We ran HSE on ordered Hf0.5Zr0.5SiO4 (space group C222) and found that its computed band gap E_g is 5.27 eV.
When Al8Cu3Pt (space group C2) is calculated with GGA-PBE, the electronic DOS in a window of about ±0.4 eV centered on the Fermi energy is 0.349 states/eV per atom.
When AlBGaN3 (space group P3m1) (external pressure of 12 GPa) is calculated with HSE06@PBE, the computed lowest direct band-gap energy E_dir is 4.926 eV.
When ordered Hf0.25Zr0.25Ti0.5O2 (space group C2/m) is calculated with TPSS, the computed lowest direct band-gap energy E_dir is 2.209 eV.